DFT results

[r²SCAN+U] Ni2La2O5 (C2/c): computed smallest direct band-gap energy Eg,dir = 2.44 eV
[r²SCAN+U] LuTiO3 (Pnma): computed smallest direct band-gap energy Eg,dir = 1.36 eV